Calculated properties

a-Si2N2O with 1.7 NH2/nm², 3.4 OH/nm² and 3.4 NH/nm², surface N atom (bonded to 2 Si, and to C of the adsorbate; 2.7 Å below the adsorbate-free surface's top heavy atom) beside reacted CF2 (inserted into a surface Si-N bond), 0.85 nm⁻² coverage by r2SCAN+rVV10 (remark: one small patch, and a learned potential made the glass; the surface is metastable, as it has a lower form; other products may be lower) → shortest N–Si bond length 1.72 angstrom, d_max(N–Si) 1.77 angstrom, surface–adsorbate N–C bond length 1.40 angstrom